Calculated properties

Formula, Case, Method, Remark, Result
N diffusion along the Σ13 (320)[001] symmetric tilt grain boundary in fcc Cu, -, PBEsol, the same calculation in r2SCAN missed its lab check, "diffusion activation energy along [001], including any defect formation 0.70 eV; diffusion activation energy along [2-30], including any defect formation 1.34 eV; activation energy in the easiest direction minus the bulk value -0.39 eV; lowest grain-boundary diffusion activation energy relative to bulk, including the segregation energy -1.17 eV"
B diffusion along the Σ3 (111)[1-10] symmetric tilt grain boundary in fcc Rh, -, r2SCAN, this method missed its lab check, "diffusion activation energy along [1-10], including any defect formation 1.66 eV; diffusion activation energy along [11-2], including any defect formation 1.66 eV; activation energy in the easiest direction minus the bulk value -0.51 eV; lowest grain-boundary diffusion activation energy relative to bulk, including the segregation energy -0.50 eV"
Ge self-diffusion along the Σ9 (221)[1-10] symmetric tilt grain boundary in diamond-cubic Ge, in the 0 charge state, DD-PBE0, not checked against measurements, "diffusion activation energy along [1-10], including any defect formation 2.76 eV"
in-plane Sn diffusion at the Ir(111)/TiN(111) coincidence interface (Ti-terminated TiN), "surface cell ratio 16:13, misorientation 13.9°, ε1 = 0.8% and ε2 = 0.8% in TiN", r2SCAN, "this method missed its lab check; an idealized interface; metastable, as the host can rebuild around the defect", "diffusion activation energy along [-101], including any defect formation 3.53 eV; diffusion activation energy along [1-21], including any defect formation 3.53 eV; activation energy in the easiest direction minus the bulk value -0.35 eV; lowest grain-boundary diffusion activation energy relative to bulk, including the segregation energy -0.73 eV"
C diffusion along the Σ17 (410)[001] symmetric tilt grain boundary in fcc Ag, -, r2SCAN, this method missed its lab check, "diffusion activation energy along [001], including any defect formation 0.35 eV; diffusion activation energy along [1-40], including any defect formation 0.96 eV; activation energy in the easiest direction minus the bulk value -0.50 eV; lowest grain-boundary diffusion activation energy relative to bulk, including the segregation energy -1.13 eV"
C diffusion along the coincidence interface of Ir(111) with Si-terminated 3C-SiC(111), "matched at 4:3 surface cells, rotated by 30°, SiC strained by 1.9% and 1.9%", PBEsol, the same calculation in r2SCAN missed its lab check; an idealized interface, "diffusion activation energy along [-101], including any defect formation 1.42 eV; diffusion activation energy along [1-21], including any defect formation 1.42 eV; activation energy in the easiest direction minus the bulk value -0.32 eV; lowest grain-boundary diffusion activation energy relative to bulk, including the segregation energy -1.02 eV"
Re diffusion along the Σ3 (111)[1-10] symmetric tilt grain boundary in bcc Mo, -, PBEsol, the same calculation in r2SCAN missed its lab check, "diffusion activation energy along [1-10], including any defect formation 2.28 eV; diffusion activation energy along [11-2], including any defect formation 2.55 eV; activation energy in the easiest direction minus the bulk value -2.03 eV; lowest grain-boundary diffusion activation energy relative to bulk, including the segregation energy -2.49 eV"
Zr diffusion along the coincidence interface of Cu(111) with Ta-terminated WC-type TaN(0001), "matched at 4:3 surface cells, rotated by 30°, TaN strained by -0.6% and -0.6%", PBEsol, the same calculation in r2SCAN missed its lab check; an idealized interface, "diffusion activation energy along [-101], including any defect formation 0.99 eV; diffusion activation energy along [1-21], including any defect formation 0.99 eV; activation energy in the easiest direction minus the bulk value -0.68 eV; lowest grain-boundary diffusion activation energy relative to bulk, including the segregation energy -0.87 eV"
Sc migration along the hcp Ru (11-22)[1-100] symmetric tilt GB, -, PBEsol, the same calculation in r2SCAN missed its lab check, "diffusion activation energy along [1-100], including any defect formation 4.43 eV; diffusion activation energy along [11-2-3], including any defect formation 3.81 eV; activation energy in the easiest direction minus the bulk value -1.27 eV; lowest grain-boundary diffusion activation energy relative to bulk, including the segregation energy -1.82 eV"
intergranular diffusion of Mn along the Σ5 (310)[001] symmetrical tilt boundary in fcc Ir, -, RPBE, the same calculation in r2SCAN missed its lab check, "diffusion activation energy along [1-30], including any defect formation 2.02 eV"
C diffusion along the coincidence interface of Rh(111) with N-terminated wurtzite AlN(000-1), "surface cell ratio 4:3, misorientation 30°, ε1 = -0.1% and ε2 = -0.1% in AlN", RPBE, the same calculation in r2SCAN missed its lab check; an idealized interface, "diffusion activation energy along [-101], including any defect formation 1.31 eV; diffusion activation energy along [1-21], including any defect formation 1.31 eV; activation energy in the easiest direction minus the bulk value -0.23 eV; lowest grain-boundary diffusion activation energy relative to bulk, including the segregation energy -0.64 eV"
diffusion of copper in bulk aluminum, -, r2SCAN, this method missed its lab check, "activation enthalpy of diffusion, including any defect formation enthalpy 1.39 eV"
diffusion of oxygen atoms through the body-centred cubic tantalum lattice, -, r2SCAN, this method missed its lab check, "activation enthalpy of diffusion, including any defect formation enthalpy 1.07 eV"
in-plane Sn diffusion at the Cu(111)/TiN(111) coincidence interface (Ti-terminated TiN), "surface cell ratio 4:3, misorientation 30°, ε1 = -2.4% and ε2 = -2.4% in TiN", r2SCAN, this method missed its lab check; an idealized interface, "diffusion activation energy along [-101], including any defect formation 1.46 eV; diffusion activation energy along [1-21], including any defect formation 1.46 eV; activation energy in the easiest direction minus the bulk value -0.21 eV; lowest grain-boundary diffusion activation energy relative to bulk, including the segregation energy -0.57 eV"
Zn diffusion along the coincidence-site-lattice interface between Rh(111) and Al-terminated α-Al2O3(0001), "surface cell ratio 3:1, misorientation 30°, ε1 = -2.2% and ε2 = -2.2% in Al2O3", PBEsol, the same calculation in r2SCAN missed its lab check; an idealized interface; the cell's two interfaces act on each other across the thin layer, "diffusion activation energy along [-101], including any defect formation 2.23 eV; diffusion activation energy along [1-21], including any defect formation 2.23 eV; activation energy in the easiest direction minus the bulk value -1.59 eV; lowest grain-boundary diffusion activation energy relative to bulk, including the segregation energy -1.84 eV"
O diffusion along the Σ = 5 symmetrical [001] tilt boundary on the (310) plane in body-centred cubic Nb, -, r2SCAN, this method missed its lab check, "diffusion activation energy along [001], including any defect formation 0.48 eV; diffusion activation energy along [1-30], including any defect formation 0.48 eV; activation energy in the easiest direction minus the bulk value -0.63 eV; lowest grain-boundary diffusion activation energy relative to bulk, including the segregation energy -0.73 eV"
Mo self-diffusion along the coincidence interface of Mo(110) with two sheets of graphene, "16:22 interface supercell, layers twisted by 6.2°, graphene lattice strained -0.1% and -2.6%", r2SCAN+rVV10, the same calculation in r2SCAN missed its lab check; an idealized interface, "diffusion activation energy along [-111], including any defect formation 2.44 eV; diffusion activation energy along [1-12], including any defect formation 2.44 eV; activation energy in the easiest direction minus the bulk value -2.12 eV"
H diffusion along the coincidence interface of W(001) with TiN(001), "surface cell ratio 8:9, misorientation 45°, ε1 = -0.2% and ε2 = -0.2% in TiN", RPBE, the same calculation in r2SCAN missed its lab check; an idealized interface, "diffusion activation energy along [010], including any defect formation 0.50 eV; diffusion activation energy along [-100], including any defect formation 0.50 eV; activation energy in the easiest direction minus the bulk value 0.30 eV; lowest grain-boundary diffusion activation energy relative to bulk, including the segregation energy -0.85 eV"
Mg diffusion along the coincidence interface of Cu(111) with Si-terminated 3C-SiC(111), "matched at 13:9 surface cells, rotated by 13.9°, SiC strained by -1.4% and -1.4%", r2SCAN, this method missed its lab check; an idealized interface, "diffusion activation energy along [-101], including any defect formation 1.71 eV; diffusion activation energy along [1-21], including any defect formation 1.71 eV; activation energy in the easiest direction minus the bulk value -0.08 eV; lowest grain-boundary diffusion activation energy relative to bulk, including the segregation energy -0.34 eV"
B diffusion along the coherent interface of Rh(111) with Ru(0001), "coincidence lattice with 1:1 surface cells, θ = 0°, ε(Ru) = -0.6%, -0.6%", PBEsol, the same calculation in r2SCAN missed its lab check; an idealized interface, "diffusion activation energy along [-101], including any defect formation 2.24 eV; diffusion activation energy along [1-21], including any defect formation 2.24 eV; activation energy in the easiest direction minus the bulk value -0.06 eV; lowest grain-boundary diffusion activation energy relative to bulk, including the segregation energy -0.13 eV"
Ag diffusion along the coincidence interface of Cu(111) with O-terminated α-quartz SiO2(0001), "matched at 4:1 surface cells, rotated by 0°, SiO2 strained by 2.8% and 2.8%", RPBE, the same calculation in r2SCAN missed its lab check; an idealized interface, "diffusion activation energy along [-101], including any defect formation 1.04 eV; diffusion activation energy along [1-21], including any defect formation 1.04 eV; activation energy in the easiest direction minus the bulk value -0.52 eV; lowest grain-boundary diffusion activation energy relative to bulk, including the segregation energy -0.75 eV"
Si self-diffusion along the Σ19 (331)[1-10] symmetric tilt grain boundary in diamond-cubic Si, in the 0 charge state, PBEsol, not checked against measurements, "diffusion activation energy along [11-6], including any defect formation 3.42 eV"